Simulation summary

We ran PBEsol on a neutral O vacancy defect (VO) (site 5 of 8) in hafnium titanium oxide HfTi₃O₈ [Cm, #8] (36 atoms per supercell) and found that its calculated max. energy gap near E_F is 2.246 eV and its calculated E_gap (HOMO-LUMO) is 0.000 eV.
We ran PBEsol on the Hf-Ti-V compound HfTiV₁₀ [C2/m, #12] and found that its density is 7.310 g/cc, its average nearest-neighbor distance ⟨d_NN⟩ is 2.499 Å, its a is 8.786 Å, its lattice parameter b is 6.034 Å, its c lattice constant is 6.676 Å and its conventional-cell β is 109.2 degrees.
When Pb at the Sn position (PbSn) (next to 1 Ge and 3 Sn) in Sn₅Ge₂Si₅ [Pm, #6] (1 in every 10 substituted) is calculated with r2SCAN, the mean density of states in a window of roughly ±0.4 eV centred on E_F is 0.107 states/eV per atom.
We ran r2SCAN on the V-W-Mo-Ru compound VWMoRu [F4̄3m, #216] and found that its mean density of states in a window of roughly ±0.2 eV centred on E_F is 0.906 states/eV per atom and its mean Fermi velocity ⟨v_F⟩ is 3.568 10⁵ m/s.
We ran HSE06 on P at the S position (PS) (site 1 of 3) in Zn₂SSe [Pmm2, #25] (1 in every 6 substituted) and found that its calculated E_gap (HOMO-LUMO) is 0.000 eV.
When Cr3FeCo4 [Fmm2] is calculated with PBEsol, the mean density of states in a window of roughly ±0.4 eV centred on E_F is 1.058 states/eV per atom and the E_mix (ref. CrCo and FeCo, both Pmma) is -41.47 meV/atom.
We ran LDA on the (110) surface of Ag-Sn compound AgSn [I4/m, #87] (film 15.0 angstroms in thickness) and found that its work function Φ is 4.32 eV.
We ran TPSS on the yttrium nickel silicide YNi₃Si₂ [P6₃/mmc, #194] and found that its mean density of states in a window of roughly ±0.4 eV centred on E_F is 0.594 states/eV per atom.
We ran r2SCAN on the (001) surface of Ti-Ta-Mo compound TiTaMo₂ [Cmcm, #63] (film 6.7 angstroms in thickness) and found that its E_surf is 2.56 J/m^2.
When the (100) surface of calcium iridium nickel phosphide CaIrNiP₂ [I4̄m2, #119] (film 9.9 angstroms in thickness) is calculated with PBEsol, the E_surf is 1.17 J/m^2.
We ran OFR2 on the Ti-Re-Al compound Ti₃Re₈Al [P3m1, #156] and found that its mean density of states in a window of roughly ±0.4 eV centred on E_F is 0.805 states/eV per atom.
When Si at the Sn position (SiSn) in kesterite-type Cu₂ZnSnS₄ (20% Si-doped) is calculated with DD-r2SCANH, the calculated max. energy gap near E_F is 1.567 eV and the calculated E_gap (HOMO-LUMO) is 1.567 eV.
We ran HISS+SOC on a two-dimensional (2D) nanosheet of Ag₂TeI₆ [P3̄1m, #162] (layer count 1) and found that its CBM depth below vacuum is 4.38 eV.
When a (110) slab of Rh-Co compound RhCo (parent-cubic {100} orientation, thickness of about 9 Å, with replacement of the outermost cobalt by aluminum) is calculated with HSE06, the magnetization M is 0.95 Bohr magnetons per atom.
We ran PET-OMAD-S (machine-learned potential) on the Ru-Rh compound RuRh₃ [I4/mmm, #139] and found that its bulk modulus K is 288 GPa.
We ran r2SCAN on the strontium calcium hafnium oxide Sr₅CaHfO₈ [Immm, #71] and found that its bulk modulus K is 96 GPa.